Simulation summary

aqueous [Ni(H2NSO3)(H2O)5]⁺, octahedral, triplet, ligand bound by 1 amide N; ligand, in any protonation state: sulfamate by B3LYP-D4/C-PCM with no outer waters (remark: a structure keeps a stray imaginary mode) -> bond length from Ni to the ligand's amide N 2.145 Å, shortest bond length from Ni to water 2.082 Å, longest bond length from Ni to water 2.098 Å
aqueous [Ni(C4H4NO2)(H2O)5]⁺, octahedral, triplet, ligand bound by 1 amide N; ligand, in any protonation state: succinimidate by B3LYP-D4/C-PCM with no outer waters -> bond length from Ni to the ligand's amide N 2.087 Å, shortest bond length from Ni to water 2.087 Å, longest bond length from Ni to water 2.125 Å